We ran r2SCAN + spin-orbit coupling on hole-type charge carriers in WO₂(SeO₃) (space group Cc) and found that its Seebeck coefficient at 600 K (doping 1e+18 per cm³) is 736 μV/K, its Seebeck coefficient at 600 K (doping 1e+19 per cm³) is 537 μV/K, its Seebeck coefficient at 600 K (doping 1e+20 per cm³) is 340 μV/K and its Seebeck coefficient at 600 K (doping 1e+21 per cm³) is 148 μV/K.

We ran DFT-r2SCAN on inverse spinel CuGa₂O₄ (space group Imma) and found that its mean phonon frequency (Cu) is 222 cm-1, its mean phonon frequency (Ga) is 238 cm-1 and its mean phonon frequency (O) is 470 cm-1.

We ran DFT-r2SCAN on the 1s core orbital of oxygen in zircon-type LuVO₄ (reference: IrO2, in space group 136) and found that its binding energy from the valence band top is 527.84 eV, its binding energy shift is -2.16 eV, its initial state part of the shift is -3.52 eV and its screening part of the shift is 1.36 eV.

When electrons in Ru2Ge3 (space group Pbcn) is calculated with r2SCAN + spin-orbit coupling (remark: The undoped crystal's own electrons and holes change the coefficient by 10 μV/K or more up to 10¹⁹ per cm³ at 600 K and up to 10²⁰ at 900 K, and the second set's often at heavier doping and lower temperature too. Those values, of which some even have their sign reversed, hang on the gap, and on giving electrons and holes the same relaxation time. In the DFT code and without spin-orbit coupling, HSE06 gives these bands a gap of 0.87 eV), the Seebeck coefficient at 600 K (doping 1e+18 per cm³) is -73 μV/K, the Seebeck coefficient at 600 K (doping 1e+19 per cm³) is -495 μV/K, the Seebeck coefficient at 600 K (doping 1e+20 per cm³) is -314 μV/K and the Seebeck coefficient at 600 K (doping 1e+21 per cm³) is -134 μV/K.

When ZnInGaTe₄ (space group I4̄) is calculated with r2SCAN+rVV10, the calculated least direct gap is 1.44 eV and the calculated band gap with spin-orbit coupling is 1.17 eV.

We ran DFT-r2SCAN on CdZnSeS (space group P3m1) and found that its strongest Raman line is 162 cm-1, its strongest Raman line percent of area is 77, its strongest Raman line efficiency is 420 ×10⁻⁹ per cm per sr, its total Raman efficiency is 550 ×10⁻⁹ per cm per sr and its mean electronic permittivity is 6.01.

When Ag₂SO₄ (space group I4̄2m) is calculated with DFT-HSE06, the electronic permittivity is 2.92, the refractive index is 1.71, the birefringence is 0.007, the reflectance below the gap is 0.068 and the electronic polarisability is 9.82 Å³ per formula unit. As measured, Ag2SO4 (Fddd) has a refractive index of 1.758.

When CsGd₂Ag₃Se₅ (space group Cmcm) is calculated with r2SCAN+rVV10 and PBEsol, the strongest infrared line is 136 cm-1, the strongest infrared line's intensity is 440 km/mol, the total infrared intensity is 1859 km/mol and the highest polar longitudinal frequency is 189 cm-1.

We ran DFT-r2SCAN on LaAcO₂Te (space group I4mm) (calculated at 600 K) and found that its lattice thermal conductivity (a) is 3.8 W/(m K), its lattice thermal conductivity (b) is 3.8 W/(m K) and its lattice thermal conductivity (c) is 1.5 W/(m K).

When AgCrO₂ (space group P2/c) is calculated with r2SCAN+U (remark: without LO-TO splitting), the highest zone-center phonon frequency is 640 cm-1.

When electron transport in SrAg₂SnSe₄ (space group I222) is calculated with HSE06 + spin-orbit coupling, the Seebeck coefficient at 300 K (doping 1e+18 per cm³) is -321 μV/K, the Seebeck coefficient at 300 K (doping 1e+19 per cm³) is -143 μV/K and the Seebeck coefficient at 300 K (doping 1e+20 per cm³) is -39 μV/K.

When electron transport in Ba₂TiSnO₆ (space group Fm3̄m) is calculated with r2SCAN + spin-orbit coupling, the highest power factor over relaxation time (300 K) is 31 ×10¹⁰ W/(m K² s), the highest power factor over relaxation time (600 K) is 43 ×10¹⁰ W/(m K² s) and the highest power factor over relaxation time (900 K) is 46 ×10¹⁰ W/(m K² s).

We ran r2SCAN and HSE06 on Mn₂AlCr₃Se₈ (space group R3̄m) and found that its strongest infrared line is 257 cm-1, its strongest infrared line's intensity is 1222 km/mol, its total infrared intensity is 3075 km/mol and its highest polar longitudinal frequency is 336 cm-1.

When LiYSiO4 (space group P21/c) is calculated with DFT-r2SCAN, the mean on site force constant (Li) is 68 N/m, the mean on site force constant (Y) is 255 N/m, the mean on site force constant (Si) is 740 N/m and the mean on site force constant (O) is 281 N/m.

We ran DFT-HSE06 on BaSrCaMoO₆ (space group F4̄3m) and found that its electronic permittivity is 4.12, its refractive index is 2.03, its birefringence is 0.000, its reflectance below the gap is 0.116 and its electronic polarisability is 17.5 Å³ per formula unit.

When BaCoV₂O₈ (space group P3̄) (calculated at 600 K) is calculated with r2SCAN+U, the cubic forces at classical thermal displacements percent of harmonic is 22, the four phonon percent of heat carrying phonons scattering is 14 and the tunnelling percent of conductivity is 30.

We ran DFT-r2SCAN on YScO₂Se (space group P2₁/m) (calculated at 600 K) and found that its frequency below which heat is carried in 100 nm grains (50%) is 87 cm-1 and its frequency below which heat is carried in 100 nm grains (90%) is 412 cm-1.

When hole-type charge carriers in PbCN₂ (space group Pnma) is calculated with HSE06 + spin-orbit coupling, the Seebeck coefficient at 900 K (doping 1e+18 per cm³) is 793 μV/K, the Seebeck coefficient at 900 K (doping 1e+19 per cm³) is 594 μV/K, the Seebeck coefficient at 900 K (doping 1e+20 per cm³) is 396 μV/K and the Seebeck coefficient at 900 K (doping 1e+21 per cm³) is 202 μV/K.

We ran DFT-r2SCAN on rhombohedral YOF and found that its strongest Raman line is 462 cm-1, its strongest Raman line percent of area is 44, its strongest Raman line efficiency is 92 ×10⁻⁹ per cm per sr, its total Raman efficiency is 210 ×10⁻⁹ per cm per sr and its mean electronic permittivity is 3.24.

When BaPd(SeO₃)₂ (space group C2/c) is calculated with DFT-r2SCAN, the nearest neighbours (Se–O) is 1.67 Å, the nearest neighbours (Pd–O) is 2.01 Å and the nearest neighbours (Ba–O) is 2.72 Å.

When electron transport in SrZrSi₃O₉ (space group P6̄c2) is calculated with HSE06 + spin-orbit coupling, the Seebeck coefficient at 300 K (doping 1e+18 per cm³) is -441 μV/K, the Seebeck coefficient at 300 K (doping 1e+19 per cm³) is -248 μV/K, the Seebeck coefficient at 300 K (doping 1e+20 per cm³) is -89 μV/K and the Seebeck coefficient at 300 K (doping 1e+21 per cm³) is -73 μV/K.

When Ba₂Ho(BO₃)₂Cl (space group P2₁/m) (calculated at 300 K) is calculated with DFT-r2SCAN, the cubic forces at classical thermal displacements percent of harmonic is 14, the four phonon percent of heat carrying phonons scattering is 13 and the tunnelling percent of conductivity is 20.

We ran DFT-r2SCAN on rock-salt InAs (space group Fm-3m) and found that its plasma energy is 6.8 eV, its root mean square Fermi speed is 0.85 ×10⁶ m/s, its coupling weighted logarithmic mean phonon energy is 9.8 meV, its coupling weighted root mean square phonon energy is 11 meV, its lambda times mean square phonon energy is 150 meV² and its phonon energy below which half of lambda lies is 9.8 meV.

When Na₂Pr₄O₂Cl₉ (space group P2₁/m) is calculated with DFT-r2SCAN, the mean phonon frequency (Na) is 132 cm-1, the mean phonon frequency (Pr) is 122 cm-1, the mean phonon frequency (O) is 396 cm-1 and the mean phonon frequency (Cl) is 151 cm-1.